Simulation summary

MnVO3 in R-3 by r2SCAN meta-GGA => E_f -2.4 eV/atom
Sr3BN3 in P4/mmm, #123 by HSE06 hybrid DFT => computed minimum direct band gap 1.35 eV
NbHfSe4 in R3m, #160 by r2SCAN+rVV10 => calculated density 6.84 g/cc, decomposition energy ΔEd (compound minus competing phases) 39 meV per atom, cohesive energy (E_coh) 5.28 eV/atom, density of states at the Fermi energy 0.27 per eV per atom
MnCN2 (manganese(II) carbodiimide) in P6_3/mmc, #194 by r2SCAN meta-GGA => mean atomic volume 11 A^3/atom